First-principles data

Within scalar-relativistic r²SCAN, an isolated neutral Mn–Zr atom pair (lowest electronic state found, positive when Zr carries the partial positive charge) is found to have a dipole moment (0.25 Å apart) of 5.28 D, a dipole moment (0.3 Å apart) of 2.66 D, a dipole moment (0.35 Å apart) of 2.49 D, a dipole moment (0.4 Å apart) of 1.90 D, a dipole moment (0.45 Å apart) of 0.30 D and a dipole moment (0.5 Å apart) of -1.05 D.